First-principles data

Calculations on a 2D form of ZrSnS₂Se₂ with DFT (PBEsol) yield a lattice constant a of 3.671 Å, a b of 6.552 Å, an average nearest-neighbor distance of 2.570 Å, a thickness between the outermost atoms of 3.099 Å and an average distance from Se to its 3 nearest neighbors of 2.711 Å.

With DFT-LDA, we obtain for a 2D form of monoclinic GeSSe (P2/m) (2L) a computed bandgap of 0.00 eV.

Calculations on monoclinic ordered In₀.₅Ga₀.₅N (Cm) with DFT (PBE) (remark: doubtful: it includes the strain energy of another functional's geometry) yield an E_form of -0.11 eV atom⁻¹.

Calculations on monoclinic Fe₃PtPdNi (Pm) with DFT (PBEsol) yield a lattice constant a of 3.700 Å, a b of 3.686 Å, a unit cell dimension c of 5.802 Å, a density of 11.68 g/cm^3, an average nearest-neighbor distance of 2.557 Å and an average distance from Pt to its 12 nearest neighbors of 2.620 Å.